Calculated properties

Q: What does rev-vdW-DF2 give for 3R-MoS₂ (R3m, #160) (shear strain of +2.25% between the [112̄0] and [0001] directions) (remark: doubtful)?
A: The m_e* is 0.65 mₑ.
When MoS2 (P63/mmc) is measured, the electron mass is 0.85 m_e (approximate, electron-doped surface layer, density of order 1e13 cm-2, ARPES).